Computed values

(100) monoclinic Pt2NiCu3 surface (C2/m, #12), 3.9-Å-thick slab by HSE06 -> density of states within about 0.2 eV of the Fermi level 0.519 states/eV per atom
tetragonal Ta3Mn (P4/mmm, #123) by PBEsol -> density of states within about 0.2 eV of the Fermi level 0.656 states/eV per atom, mean Fermi velocity 5.761 10⁵ m/s
trigonal HfWN (P3m1, #156) by MS1 -> density of states within about 0.2 eV of the Fermi level 0.298 states/eV per atom, mean Fermi velocity 6.537 10⁵ m/s
W2Al, (11-20)-oriented film, ~13 Å slab cut parallel to {110} of the cubic parent structure, with Cu occupying the outermost Al sites by PBEsol -> density of states within about 0.2 eV of the Fermi level 0.719 states/eV per atom
orthorhombic Y2Co2Zn (Immm, #71) by N12 -> density of states within about 0.2 eV of the Fermi level 0.701 states/eV per atom
Y8RuCu2, (110)-oriented film, about 10 Å thick, orientation given in the ordered crystal's axes, with gadolinium in place of the outermost yttrium by PBEsol -> density of states within about 0.2 eV of the Fermi level 1.316 states/eV per atom, spin polarisation near the Fermi level -12.74 %, largest spin moment on one atom 6.975 μB
(11-20) hexagonal CaPtGa surface (P-6m2, #187), 10.7-Å-thick slab by MS-PBEl -> density of states within about 0.2 eV of the Fermi level 0.553 states/eV per atom
rhombohedral Ru3PtAl4 (R-3m, #166) by mBEEF -> density of states within about 0.2 eV of the Fermi level 0.273 states/eV per atom
(100) tetragonal MgRh2Zn2 surface (P4/mbm, #127), 10.3-Å-thick slab by LDA -> density of states within about 0.2 eV of the Fermi level 0.479 states/eV per atom
TiNb2Ru3 (P-3m1) by PBEsol -> density of states within about 0.2 eV of the Fermi level 1.303 states/eV per atom, elastic constant C11 320.1 GPa, elastic constant C12 225.3 GPa, elastic constant C13 197.0 GPa, elastic constant C33 349.5 GPa, elastic constant C44 25.97 GPa
tetragonal VRuCoGa (P4mm, #99) by HSEsol -> density of states within about 0.2 eV of the Fermi level 0.333 states/eV per atom, spin polarisation near the Fermi level 80.64 %, largest spin moment on one atom 1.464 μB
trigonal Ti6Ta2Mo (P-3, #147) by r²SCAN+SOC -> density of states within about 0.2 eV of the Fermi level 0.937 states/eV per atom